{"formula": "bismuth disulfide (BiS2)", "sg": "C2/m", "xc": "r2SCAN+rVV10", "ΔHf [eV per atom]": -0.37}
{"formula": "Hf3O4", "sg": "P21/m", "xc": "r²SCAN", "ΔHf [eV per atom]": -3.21}
{"formula": "YMgAuO3", "sg": "R-3m", "xc": "r²SCAN", "ΔHf [eV per atom]": -2.58}
{"formula": "TiNbNi2", "sg": "P3m1", "xc": "r²SCAN", "ΔHf [eV per atom]": -0.28}